First-principles data

[DFT-r2SCAN] monoclinic HfO2 (P21/c), Lu on Hf's site next to interstitial Cu, charge -2 (remark: such values missed their lab check): initial-state O 1s core-level shift (CLS) in binding energy vs. pristine bulk, mean over 2 atoms 3.2 Å from the defect centre = -0.39 eV, initial-state O 1s BE shift vs. pristine bulk (one atom, 3.3 Å from defect center) = -0.46 eV, initial-state O 1s BE shift vs. pristine bulk (one atom, 3.5 Å from defect center) = -0.45 eV, initial-state O 1s BE shift vs. pristine bulk (one atom, 4.1 Å from defect center) = -0.65 eV, initial-state O 1s BE shift vs. pristine bulk (one atom, 5.5 Å from defect center) = -0.57 eV